Calculated properties

gaseous ReH2, name: rhenium dihydride
functional: ωB97X-D3(BJ)
remark: a ground state's spin is unsure
Re-H distance (center to ligand): 1.759 Å
H-Re-H angle: 152 degrees